Calculated properties

With transition-state theory on rev-vdW-DF2//r2SCAN+rVV10, we obtain for the reaction O-H* + Ru(EtCp)2 → O-Ru(EtCp)* + EtCpH (Ru(EtCp)2 = bis(ethylcyclopentadienyl)ruthenium) at a full inhibitor layer of benzotriazole (bound by benzotriazole + OH* → C6H4N3* + H2O; 2.1 per nm²) on amorphous SiO2 surface with an OH density of 4.1 nm⁻² (at a gas pressure of 10 Pa, in a 1.45 nm² simulation cell) (remark: not checked against measurements; one patch of a glass that a learned potential made; the separated products may be too high; the slab has a lower form; with estimated vibrations) a log10 of the rate constant of desorption of the gaseous product in s⁻¹ (250 °C) of 11.1.